DFT-r2SCAN predicts that U2Pt2Sn in P42/mnm has a mass density of 14.51 g cm⁻³, a ΔE vs. competing phases of -31 meV per atom, a cohesive energy (E_coh) of 5.94 eV per atom and a DOS(EF) of 0.77 per eV per atom. DFT-r2SCAN gives NaSc2Ti4Nb4N11 in P-3m1 a mass density of 5.96 g cm⁻³, a ΔE vs. competing phases of 52 meV per atom, a cohesive energy (E_coh) of 6.48 eV per atom and a DOS(EF) of 0.17 per eV per atom. DFT-r2SCAN gives Fe2Pt in Cmmm a mass density of 12.63 g cm⁻³, a ΔE vs. competing phases of 33 meV per atom, a cohesive energy (E_coh) of 5.22 eV per atom and a DOS(EF) of 0.59 per eV per atom. DFT-r2SCAN predicts that ZrTaC in C2/m has a mass density of 10.23 g cm⁻³, a ΔE vs. competing phases of 69 meV per atom, a cohesive energy (E_coh) of 7.74 eV per atom and a DOS(EF) of 0.58 per eV per atom. DFT-r2SCAN predicts that Gd7Ti5O20 in P1 has a mass density of 6.34 g cm⁻³, a ΔE vs. competing phases of 37 meV per atom and a cohesive energy (E_coh) of 6.96 eV per atom. DFT-r2SCAN predicts that CsBa3HfTa2O9(BO3) in P4bm has a mass density of 6.82 g cm⁻³, a ΔE vs. competing phases of 71 meV per atom and a cohesive energy (E_coh) of 6.62 eV per atom. DFT-r2SCAN gives Co4Si3B in R3 a mass density of 6.88 g cm⁻³, a ΔE vs. competing phases of 122 meV per atom, a cohesive energy (E_coh) of 5.20 eV per atom and a DOS(EF) of 0.29 per eV per atom. DFT-r2SCAN predicts that Heusler Co2FeGe in Fm-3m has a mass density of 8.82 g cm⁻³, a ΔE vs. competing phases of -23 meV per atom, a cohesive energy (E_coh) of 4.70 eV per atom and a DOS(EF) of 0.15 per eV per atom. DFT-r2SCAN gives AgCd2InSe4 in I-42m a mass density of 5.57 g cm⁻³, a ΔE vs. competing phases of 1 meV per atom and a cohesive energy (E_coh) of 2.84 eV per atom. r2SCAN+rVV10 predicts that Zn2Mo3O8 in P63mc has a mass density of 6.42 g cm⁻³, a ΔE vs. competing phases of -33 meV per atom and a cohesive energy (E_coh) of 5.44 eV per atom. DFT-r2SCAN predicts that Fe2Co2Al7 in C2/m has a mass density of 4.77 g cm⁻³, a ΔE vs. competing phases of 53 meV per atom, a cohesive energy (E_coh) of 4.29 eV per atom and a DOS(EF) of 0.20 per eV per atom. DFT-r2SCAN gives Sc3HfTaSnB8Sb in P3m1 a mass density of 7.29 g cm⁻³, a ΔE vs. competing phases of 127 meV per atom, a cohesive energy (E_coh) of 6.26 eV per atom and a DOS(EF) of 0.19 per eV per atom. DFT-r2SCAN gives Ag37Pb2 in P-3 a mass density of 10.39 g cm⁻³, a ΔE vs. competing phases of 20 meV per atom, a cohesive energy (E_coh) of 2.85 eV per atom and a DOS(EF) of 0.27 per eV per atom. DFT-r2SCAN gives Sr4SnSe2S3 in Imm2 a mass density of 4.20 g cm⁻³, a ΔE vs. competing phases of 40 meV per atom and a cohesive energy (E_coh) of 4.44 eV per atom. DFT-r2SCAN gives K2Sc12Ge3S12 in C2/m a mass density of 3.29 g cm⁻³, a ΔE vs. competing phases of 7 meV per atom, a cohesive energy (E_coh) of 5.23 eV per atom and a DOS(EF) of 0.14 per eV per atom. DFT-r2SCAN gives Be5Ge2Si3N10 in P21 a mass density of 3.98 g cm⁻³, a ΔE vs. competing phases of 3 meV per atom and a cohesive energy (E_coh) of 5.57 eV per atom. DFT-r2SCAN predicts that Ti2BiO in I4/mmm has a mass density of 6.57 g cm⁻³, a ΔE vs. competing phases of 229 meV per atom, a cohesive energy (E_coh) of 4.92 eV per atom and a DOS(EF) of 0.57 per eV per atom. DFT-r2SCAN gives Fe2NiSi3 in P212121 a mass density of 6.49 g cm⁻³, a ΔE vs. competing phases of 1 meV per atom, a cohesive energy (E_coh) of 5.02 eV per atom and a DOS(EF) of 0.27 per eV per atom. DFT-r2SCAN predicts that CrSnF7 in Imma has a mass density of 3.74 g cm⁻³, a ΔE vs. competing phases of 19 meV per atom and a cohesive energy (E_coh) of 4.25 eV per atom. DFT-r2SCAN gives Ba7LaMnNb15O48 in P1 a mass density of 5.51 g cm⁻³ and a ΔE vs. competing phases of 18 meV per atom. vdW-DF-cx gives BeGe3N3F5 in P-31m a mass density of 3.67 g cm⁻³ and a ΔE vs. competing phases of 93 meV per atom. DFT-r2SCAN predicts that TiBeGa in P63/mmc has a mass density of 5.31 g cm⁻³, a ΔE vs. competing phases of 6 meV per atom, a cohesive energy (E_coh) of 4.19 eV per atom and a DOS(EF) of 0.37 per eV per atom. DFT-r2SCAN predicts that CuTaS2 in P3m1 (NSP calculation) has a mass density of 7.81 g cm⁻³, a cohesive energy (E_coh) of 5.10 eV per atom and a DOS(EF) of 0.269 per eV per atom. DFT-r2SCAN gives Lu4Ni3Si2PI in P-6m2 a mass density of 8.64 g cm⁻³, a ΔE vs. competing phases of 67 meV per atom, a cohesive energy (E_coh) of 5.12 eV per atom and a DOS(EF) of 0.47 per eV per atom.